compound & space group & method & result \\
\hline
CaCoHP & #166 & DFT (r2SCAN) & calculated density 3.789 g/cm³; average nearest-neighbor distance 1.981 Å; a 3.696 Å; c 29.11 Å; mean distance between the Co site and its first-shell neighbors 1.570 Å \\
AuSiSr & #194 & DFT-LDA & DOS within ~0.2 eV of E$_F$ 0.684 states/eV per atom \\
CsNaS$_2$ & #44 & M05-2X & calculated electronic band gap 4.7 eV \\
AuCu2Zn & I4/mmm & DFT (r2SCAN) & formation energy per atom -0.1 eV/atom \\